According to r²SCAN+rVV10 shifted to the HSE06 gap, AcCsMnS4 (space group P21/m, No. 11) has a 589 nm refractive index for polarization 30° off the c-axis of 2.45, a RI at 589 nm (vibration direction 29° from b) of 2.90 and a 589 nm refractive index along an indicatrix axis inclined at 32° to a of 3.01.
At the r²SCAN+U shifted to the HSE06 gap level, FeMo6Na9O24 (space group R-3, No. 148) shows a refractive index perpendicular to the c axis at 589 nm of 1.88 and a refractive index n_c at 589 nm of 1.87.
At the r²SCAN shifted to the HSE06 gap level, AlGaS4Zn (space group I-4, No. 82) shows a refractive index perpendicular to the c axis at 589 nm of 2.34 and a refractive index n_c at 589 nm of 2.35.
At the r²SCAN+rVV10 shifted to the HSE06 gap level, CsNaSb (space group I4/mmm, No. 139) shows a refractive index perpendicular to the c axis at 589 nm of 2.66 and a refractive index n_c at 589 nm of 3.30.